Task: estimate the HSE06 result for RbHS in I4/m (on the lattice of CsHS).
Answer: computed minimum vertical band gap 4.027 eV

Q: What does HSE06+D3(BJ) give for sulfur(IV) oxide in Aea2?
A: The computed minimum vertical band gap is 5.035 eV.

Q: What does B1WC give for Al2B3N5 in Imm2 ((001) plane strained biaxially by -1%)?
A: The computed minimum vertical band gap is 4.561 eV.

Task: estimate the LDA result for 3R-tungsten disulphide in R3m (under +1.5% shear between [1-100] and [11-20]).
Answer: computed minimum vertical band gap 1.854 eV
In experiments on unstrained WS2 (3R, R3m), the smallest direct gap is 2.06 eV (77 K, A exciton transition energy, exciton binding not added).

Q: What does HSE06 give for ordered Ba0.25Sr0.75O in Pm-3m ((001) plane strained biaxially by +1%)?
A: The computed minimum vertical band gap is 3.835 eV, the E(ε) − E(0) is 1.920 meV/atom and the average in-plane stress (tensile positive) is 1.645 GPa.

Task: estimate the TASK result for Li2Mg2SbAs in P4mm.
Answer: computed minimum vertical band gap 1.966 eV

Q: What does SG4 give for Zn3Ga2Se6 in R3 (uniaxially strained by -1% along [0001])?
A: The computed minimum vertical band gap is 1.235 eV.

Task: estimate the HSE06 result for thallium arsenic selenide in R3m.
Answer: computed minimum vertical band gap 1.434 eV
As measured, Tl3AsSe3 (R3m) has a band gap of 1.3 eV.

Q: What does LDA give for B2PAs in P-4m2 (at 4 GPa)?
A: The computed minimum vertical band gap is 1.301 eV.

Task: estimate the DD-RSH-CAM result for SrAcGaO4 in I4mm.
Answer: computed minimum vertical band gap 6.368 eV

Task: estimate the PBEsol result for Pb4MgS3Se2 in I4mm.
Answer: computed minimum vertical band gap 0.524 eV

Q: What does optB86b-vdW give for ScSnSbTe4 in R3m (-2% uniaxial strain along [0001])?
A: The computed minimum vertical band gap is 0.441 eV.